Calculated properties

HISS run on In2Al (space group C2/c), (001) surface, 11.1 Å film (remark: doubtful) finished: density of states within about 0.2 eV of the Fermi level = 0.408 states/eV per atom
DFT (LDA) run on NpIrSn (space group P-62m), (10-10) surface, 6.3 Å film finished: density of states within about 0.2 eV of the Fermi level = 3.232 states/eV per atom, spin polarisation near the Fermi level = 77.19 %, largest spin moment on one atom = 3.493 μB
DFT-HSE06 run on NiScLaP2 (10-10) (space group P63mc, hexagonal), 10.4 Å thick finished: density of states within about 0.2 eV of the Fermi level = 0.290 states/eV per atom
rVV10 run on CaRhSiN (space group P4/nmm), (100) surface, 7.7 Å film (remark: doubtful) finished: density of states within about 0.2 eV of the Fermi level = 0.267 states/eV per atom
r2SCAN+rVV10 run on Ba2NiO4 (space group I4/mmm), (001) surface, 19.3 Å film finished: density of states within about 0.2 eV of the Fermi level = 0.885 states/eV per atom
DFT-HSE06 run on AgSr2Ge2 (0 1 0) (space group C2/m, monoclinic), 9.3 Å thick finished: density of states within about 0.2 eV of the Fermi level = 0.432 states/eV per atom
vdW-DF2 run on Pt8Co (1 0 0) (space group I4/mmm, tetragonal), 4.1 Å thick finished: density of states within about 0.2 eV of the Fermi level = 1.829 states/eV per atom, largest spin moment on one atom = 1.887 μB
DFT-r2SCAN run on La3V2N6 (space group I4/mmm), (101) surface, 3.8 Å film finished: density of states within about 0.2 eV of the Fermi level = 0.537 states/eV per atom
DFT-PBEsol run on VTi4N4 (0 0 1) (space group I4/m, tetragonal), 8.4 Å thick finished: density of states within about 0.2 eV of the Fermi level = 0.491 states/eV per atom
DFT-r2SCAN run on Cu5Pt (space group P2/m, monoclinic) finished: density of states within about 0.2 eV of the Fermi level = 0.290 states/eV per atom
DFT-r2SCAN run on Nb2HfN (1 0 1) (space group P4/nmm, tetragonal), 9.3 Å thick finished: density of states within about 0.2 eV of the Fermi level = 0.820 states/eV per atom
mBEEF run on Pd4P (space group I41/a), (001) surface, 8.3 Å film finished: density of states within about 0.2 eV of the Fermi level = 0.442 states/eV per atom